DFT results

We ran DFT (r2SCAN) on tetragonal BeAg2GeSe4 (space group #82) and found that its net moment is 0.00 μB/atom.
We ran DFT (r2SCAN) on orthorhombic Ru3Ti2Sc (space group #65) and found that its phonon-limited resistivity at 300 K along the best direction in r2SCAN, with any correction for spin-orbit coupling is 3.79 μΩ cm.
We ran phonons at Γ and the response to a field (r2SCAN) on monoclinic Al2Ba3Sb4 (space group #15) (temperature: 900, bands: hse06, carriers: holes, doping: 19) and found that its static permittivity, as AMSET was given it is 17.8 and its polar phonon's effective energy is 15 meV.
We ran DFT (r2SCAN) on tetragonal AlZn2AgO4 (space group #121) and found that its net moment is 0.00 μB/atom.